First-principles data

Task: estimate the r2SCAN result for Pd on Si's site in HfSiO4 [I41/amd].
Answer: Q_Bader(Pd), q = +2 1.58 e, Q_Bader(Pd), q = +1 1.52 e, Q_Bader(Pd), q = 0 1.37 e, Q_Bader(Pd), q = -1 1.22 e, Q_Bader(Pd), q = -2 0.93 e and Q_Bader(Pd), q = -3 0.56 e

Task: estimate the r²SCAN+rVV10 result for Pd on Bi's site in rhombohedral Bi2Te3 [R-3m] (remark: this charge state isn't settled).
Answer: Q_Bader(Pd), q = +1 -0.01 e and Q_Bader(Pd), q = -1 -0.05 e

Task: estimate the r2SCAN result for Pd on Ti's site in Pb2ZrTiO6 [R3m].
Answer: Q_Bader(Pd), q = 0 1.56 e, Q_Bader(Pd), q = -1 1.33 e, Q_Bader(Pd), q = -2 1.08 e and Q_Bader(Pd), q = -4 0.20 e

Q: What does r2SCAN give for the point defect Pd_In in ordered In0.25Al0.75P [No. 215] (chemically ordered alloy) (remark: this charge state isn't settled)?
A: The Q_Bader(Pd), q = +1 is 0.01 e, the Q_Bader(Pd), q = 0 is 0.05 e and the Q_Bader(Pd), q = -1 is -0.01 e.